| Crystal | Space group | Case | Functional | Quadrupole coupling eQVzz/h of ⁶⁹Ga [MHz] | Net spin on the atom (in its Voronoi cell) [electrons] |
|---|---|---|---|---|---|
| wurtzite GaN | P63mc | Ge on Ga's site next to a vacancy of N, charge +1, spin 1/2, about C3v symmetry, nucleus: Ga with 4 N at 1.94 to 1.97 Å, 3.18 Å from the atom with the most spin, mean of 6 alike | r2SCAN on HSE06 geometries | 7.98 | 0.000 |